Calculated properties

Calculations on Al10Mn2Sc (Cmcm, No. 63) with r²SCAN yield an elastic anisotropy index Aᵁ of 0.39.